compound	space group	theory	remark	maximum zone-center phonon frequency (no LO-TO splitting) [cm^-1]
tetragonal CuNiW2	P4/mmm	PBEsol	without LO-TO splitting	249